Calculated properties

Q: What does PBE+D2 give for GeSi3O8 (space group Pmmm)?
A: The calculated smallest direct gap is 3.911 eV.

Q: What does HSE06@PBE give for InGaAlP3 (space group P3m1)?
A: The calculated smallest direct gap is 1.945 eV.

Task: estimate the r2SCAN+rVV10 result for SnHf5N8 (space group F-43m).
Answer: calculated smallest direct gap 1.314 eV

Task: estimate the r²SCAN result for GaAl2B2As5 (space group Imm2) (-3% uniaxial strain along [100]).
Answer: calculated smallest direct gap 0.565 eV